DFT results

[PBEsol] monoclinic La1 Na2 Te4 Y1 in P2/m: formation energy = -1.34 eV per atom
[r2SCAN] tetragonal Hg1 Ti8 in I4/mmm: formation energy = -0.02 eV per atom
[SevenNet-l3i5 (machine-learned potential)] monoclinic Ge3 Mg2 O8 in C2/m: formation energy = -2.00 eV per atom
[r2SCAN+SOC] tetragonal Al1 Cu1 Ta1 in I4mm (remark: doubtful: it includes the strain energy of another functional's geometry): formation energy = -0.21 eV per atom